Simulation summary

| Compound | Space group | Theory | Remark | Alloy formation enthalpy from the Imm2 parent compounds GaAl2P2As and InAl2P2As [meV/atom] |
|---|---|---|---|---|
| InGaAl4P4As2 | C2 | HSE06 | doubtful: it includes the strain energy of another functional's geometry | 1.390 |